Computed values

Formula & Symmetry & Theory & Result \\
\hline
Ti6O11 & P1 & r2SCAN+U, with HSE06's ε∞ & maximum zone-center phonon frequency with LO-TO splitting 842 cm^-1; largest principal refractive index 2.92 \\
Ba$_{3}$Sc$_{2}$IrO$_{9}$ & P$\bar{3}$m1 & r2SCAN, with HSE06's ε∞ & maximum zone-center phonon frequency with LO-TO splitting 777 cm^-1; largest principal refractive index 2.27 \\
LiGd$_{3}$W$_{3}$SiO$_{16}$ & P$\bar{4}$ & r2SCAN, with HSE06's ε∞ & maximum zone-center phonon frequency with LO-TO splitting 943 cm^-1 \\
PuWO$_{6}$ & R$\bar{3}$ & r2SCAN+U, with HSE06's ε∞ & maximum zone-center phonon frequency with LO-TO splitting 912 cm^-1; largest principal refractive index 2.63 \\
Fe$_{5}$NbO$_{10}$ & P$\bar{1}$ & r2SCAN+U, with HSE06's ε∞ & maximum zone-center phonon frequency with LO-TO splitting 795 cm^-1; largest principal refractive index 2.49 \\
FeAl$_{2}$O$_{4}$ & I4$_{1}$/amd & r2SCAN+U, with HSE06's ε∞ & maximum zone-center phonon frequency with LO-TO splitting 822 cm^-1 \\
TiNbVO6 & P21 & r2SCAN, with HSE06's ε∞ & maximum zone-center phonon frequency with LO-TO splitting 847 cm^-1; largest principal refractive index 2.46 \\
Ti$_{2}$RuO$_{6}$ & P4$_{2}$/mnm & r2SCAN, with HSE06's ε∞ & maximum zone-center phonon frequency with LO-TO splitting 856 cm^-1; largest principal refractive index 2.74 \\
BaSr$_{3}$Mn$_{4}$O$_{12}$ & P$\bar{6}$m2 & r2SCAN+U, with HSE06's ε∞ & maximum zone-center phonon frequency with LO-TO splitting 798 cm^-1; largest principal refractive index 2.51 \\
CuBe$_{4}$O$_{5}$ & P$\bar{4}$m2 & r2SCAN+U, with HSE06's ε∞ & maximum zone-center phonon frequency with LO-TO splitting 1093 cm^-1; wavenumber span over which the real part of the dielectric function ε$_{1}$ is negative, within 770 to 1250 cm⁻¹ 198 cm^-1 \\
CsHgF4 & C2/c & r2SCAN+rVV10, with HSE06's ε∞ & maximum zone-center phonon frequency with LO-TO splitting 532 cm^-1; total bandwidth of hyperbolic dispersion 170 cm^-1 \\
NiTa$_{2}$O$_{6}$ & Pbcn & r2SCAN+U, with HSE06's ε∞ & maximum zone-center phonon frequency with LO-TO splitting 877 cm^-1; largest principal refractive index 2.22 \\
CaVO$_{3}$ & P2$_{1}$/c & r2SCAN+U, with HSE06's ε∞ & maximum zone-center phonon frequency with LO-TO splitting 817 cm^-1; largest principal refractive index 2.51 \\
YWO$_{4}$ & Cmmm & r2SCAN+U, with HSE06's ε∞ & maximum zone-center phonon frequency with LO-TO splitting 859 cm^-1; largest principal refractive index 2.21 \\
Cr2MoO6 & P42/mnm & r2SCAN+U, with HSE06's ε∞ & maximum zone-center phonon frequency with LO-TO splitting 811 cm^-1; largest principal refractive index 2.65 \\
rock salt NiO & - & r2SCAN+U, with HSE06's ε∞ & maximum zone-center phonon frequency with LO-TO splitting 593 cm^-1 \\
Mn$_{4}$Ti$_{3}$Ge$_{5}$O$_{20}$ & P$\bar{1}$ & r2SCAN+U, with HSE06's ε∞ & maximum zone-center phonon frequency with LO-TO splitting 905 cm^-1; Δn(0) 1.83 \\
Cu(BF$_{4}$)F & P2$_{1}$/c & r2SCAN+U+rVV10, with HSE06's ε∞ & maximum zone-center phonon frequency with LO-TO splitting 1251 cm^-1; total bandwidth of hyperbolic dispersion 477 cm^-1 \\
Gd$_{2}$CuTiO$_{6}$ & P2$_{1}$/c & r2SCAN+U, with HSE06's ε∞ & maximum zone-center phonon frequency with LO-TO splitting 747 cm^-1; largest principal refractive index 2.25 \\
NpWO6 & R-3 & r2SCAN+U, with HSE06's ε∞ & maximum zone-center phonon frequency with LO-TO splitting 943 cm^-1; largest principal refractive index 2.52 \\
VO$_{2}$(M1) & - & r2SCAN+U, with PBEsol+U's ε∞ & maximum zone-center phonon frequency with LO-TO splitting 820 cm^-1; largest principal refractive index 3.35 \\
SrMn(CO$_{3}$)$_{2}$ & R$\bar{3}$ & r2SCAN+U, with HSE06's ε∞ & maximum zone-center phonon frequency with LO-TO splitting 1561 cm^-1; inverse effective dielectric constant (1/ε$_{∞}$ − 1/ε_0) 0.277 \\
FeAlF$_{5}$ & Immm & r2SCAN+U, with HSE06's ε∞ & maximum zone-center phonon frequency with LO-TO splitting 787 cm^-1; Δn(0) 0.43 \\
CrNbO$_{4}$ & C2/m & r2SCAN+U, with HSE06's ε∞ & maximum zone-center phonon frequency with LO-TO splitting 1001 cm^-1; Δn(0) 1.19 \\